First-principles data

With r²SCAN, we obtain for W5Ag (Cmmm) a lattice parameter a of 4.553 Å, a unit cell dimension b of 9.329 Å, a unit-cell parameter c of 4.571 Å, a density ρ of 17.57 g/cm^3, an average nearest-neighbor distance of 2.721 Å and a shortest interatomic distance of 2.677 Å.

Calculations on a (112̄0)-oriented surface of Cd₃S₂Te (P3m1) (t_film = 10.7 Å) with mTASK yield a VBM depth below vacuum of 5.6 eV.

With AM05, we obtain for Ir₅Nb (P2/m) a D(E) averaged from about 0.4 eV below to about 0.4 eV above EF of 0.696 states/eV per atom.

With HISS, we obtain for La₃Ru₂ (R3̄c) a D(E) averaged from about 0.4 eV below to about 0.4 eV above EF of 0.414 states/eV per atom.

With PBEsol+DMFT, we obtain for F substituting for O (2-fold site) in Ba₅Cr₅O₁₄ (P3̄m1) (substitution level 1/14) (remark: not the ground state) a maximum dynamically screened moment of a d shell in the paramagnetic state of 2.881 Bohr magnetons and a highest instantaneous on-site magnetic moment of the d electrons of 3.033 Bohr magnetons.

With GGA-PBEsol, we obtain for neutral Rh on the Mn site in MnRh₂Ti (P4/mmm) (supercell size: 32 atoms) a D(E) averaged from about 0.4 eV below to about 0.4 eV above EF of 0.658 states/eV per atom, an electron spin polarization in an energy window around EF of 20.12 %, a total spin moment ms of the cell of 32.86 Bohr magnetons and a highest spin moment of any atom of 3.800 Bohr magnetons.

With SG4, we obtain for the (10-10) surface of Pt3SeTe5 (P31m) (12.1 Å film) a D(E) averaged from about 0.2 eV below to about 0.2 eV above EF of 0.405 states/eV per atom.

With GGA-PBEsol, we obtain for a (10-10) film of Sr2NiCu (about 7 Å thick (on the ordered crystal's own axes), with Co for the outermost Cu) a net magnetization of 0.2 Bohr magnetons per atom.